TbMo₂Fe₁₀ (Immm, orthorhombic) was studied in DFT-PBEsol (remark: 4f moments left out), where its net magnetization equals 1.26 μ_B/atom. When TbMo2Fe10 (ThMn12 type, I4/mmm) is measured, the saturation moment per atom is 0.377 μB (4.2 K). BePtSe₃ (Pm, monoclinic) was studied in r2SCAN+rVV10, where its net magnetization equals 0.00 μ_B/atom. CuFeO(OH)F₂ (P1, triclinic) was studied in r2SCAN+U+rVV10, where its net magnetization equals 0.00 μ_B/atom. Pr2Cd6O8(O2) (Cmc21) was studied in DFT-r2SCAN (remark: 4f moments left out), where its net magnetization equals 0.00 μ_B/atom. Within DFT-r2SCAN, Sn3VO5 (P21/c) is found to have a net magnetization of 0.00 μ_B/atom. NdRu₂O₅ (Pnma, orthorhombic) was studied in DFT-r2SCAN (remark: 4f moments left out), where its net magnetization equals 0.00 μ_B/atom. LiMgCr₆GaC₃ (P312, trigonal) was studied in DFT-r2SCAN, where its net magnetization equals 0.00 μ_B/atom. Al₂WO₆ (P3̄1m, trigonal) was studied in r2SCANh, where its net magnetization equals 0.00 μ_B/atom.